Simulation summary

[RPBE on r2SCAN geometries] niobium trialuminide [I4/mmm, no. 139], Ag impurity, chemical potentials bounded by the elemental phases or spontaneous vacancy formation, competing compounds not considered (remark: the same calculation in r2SCAN missed its lab check): activation energy for Al-vacancy-mediated diffusion at equilibrium under Nb-rich conditions, referenced to the most stable site = 3.00 eV, equilibrium activation energy for diffusion by the Al vacancy mechanism, relative to its most stable site (Al-rich limit) = 3.83 eV